Calculations on the gas-phase dissociative electron attachment e⁻ + SiFCl2Br → SiCl2Br + F⁻ with CCSD(T)//ωB97X-D3(BJ) (remark: not checked against measurements) yield a thermodynamic threshold (T = 0 K) of 3.25 eV.
With ωB97M-V//ωB97X-D3(BJ), we obtain for the gas-phase dissociative ionization e⁻ + InMe(SiMe3) → In(SiMe3) + CH3⁺ + 2 e⁻ (remark: not checked against measurements) a thermodynamic threshold (T = 0 K) of 11.21 eV.
Calculations on the gas-phase dissociative ionization e⁻ + SnCl3(dmae) → SnCl2(dmae)⁺ + Cl + 2 e⁻ (dmae: 2-dimethylaminoethoxo) with PBE0-D3(BJ)//ωB97X-D3(BJ) (remark: not checked against measurements) yield a thermodynamic threshold (T = 0 K) of 10.04 eV.
Calculations on the gas-phase dissociative ionization e⁻ + ReO2Cl2 → ReOCl2 + O⁺ + 2 e⁻ with r²SCAN-D4//ωB97X-D3(BJ) (remark: not checked against measurements) yield a thermodynamic threshold (T = 0 K) of 19.75 eV.
With r²SCAN-D4//ωB97X-D3(BJ), we obtain for the gas-phase ion-pair formation e⁻ + AlH(OSiMe3) → AlH⁺ + OSiMe3⁻ + e⁻ (remark: not checked against measurements) a thermodynamic threshold (T = 0 K) of 9.67 eV.
With PBE0-D3(BJ)//ωB97X-D3(BJ), we obtain for the gas-phase dissociative electron attachment e⁻ + SiMe3(NiPr2) → SiMe2(NiPr2)⁻ + CH3 (remark: not checked against measurements) a thermodynamic threshold (T = 0 K) of 2.88 eV.
Calculations on the gas-phase reaction e + ReOCl → ReO + Cl⁺ + 2e with CCSD(T)//ωB97X-D3(BJ) (remark: not checked against measurements; some of this molecule's thresholds have a large triples correction; a ground state's spin is unsure; lacks the spin-orbit correction) yield a thermodynamic threshold (T = 0 K) of 17.41 eV.
Calculations on the gas-phase dissociative electron attachment e⁻ + SiF2(OSiH3) → SiF(OSiH3)⁻ + F with ωB97M-V//ωB97X-D3(BJ) (remark: not checked against measurements) yield a thermodynamic threshold (T = 0 K) of 4.20 eV.